Simulation summary

1. MgCd₂Zn₄Te₇ (R3m), (0001) in-plane biaxial strain of -0.75%: r²SCAN length of lattice vector a 4.404 Å, length of lattice vector c 77.06 Å, calculated density 5.402 g/cm3, mean nearest-neighbour (NN) spacing 2.679 Å, shortest bond length from Te to its first coordination sphere 2.643 Å, distance from Te to its farthest first-shell neighbor 2.822 Å
2. TiTaAl (P6₃/mmc): r²SCAN length of lattice vector a 4.586 Å, length of lattice vector c 5.461 Å, calculated density 8.542 g/cm3, mean nearest-neighbour (NN) spacing 2.675 Å
3. In2Al4N3As3 (Cm): r²SCAN length of lattice vector a 13.76 Å, unit-cell edge length b 3.627 Å, length of lattice vector c 8.715 Å, calculated density 4.791 g/cm3, mean nearest-neighbour (NN) spacing 2.117 Å, conventional unit cell angle β 105.6 deg
4. SnPbCd₂Br₄I₄ (P1̄), (100) in-plane biaxial strain of +2.25%: r2SCAN+rVV10 length of lattice vector a 7.876 Å, unit-cell edge length b 8.147 Å, length of lattice vector c 8.725 Å, calculated density 5.217 g/cm3, mean nearest-neighbour (NN) spacing 2.916 Å, shortest bond length from Sn to its first coordination sphere 3.004 Å